First-principles data

Calculations on a substitutional Ta dopant (TaNi) in fcc Ni with RPBE yield a m_loc (solute) of -0.2 μB and a ΔM_tot (defective minus pristine cell) of -4.6 μB.

Calculations on the Mn–vacancy pair (MnCu–VCu) in fcc Cu (at the global minimum of its migration energy profile) with PBEsol yield a m_loc (solute) of 3.5 μB and a ΔM_tot (defective minus pristine cell) of 4.2 μB.

With PBEsol, we obtain for a substitutional Mn dopant (MnRu) in hexagonal close-packed Ru a m_loc (solute) of 0.5 μB and a ΔM_tot (defective minus pristine cell) of 0.4 μB.

With PBEsol, we obtain for the Ti–vacancy pair (TiCo–VCo) in hcp Co (P6₃/mmc, No. 194) (at the global minimum of its migration energy profile) a m_loc (solute) of -0.6 μB and a ΔM_tot (defective minus pristine cell) of -5.8 μB.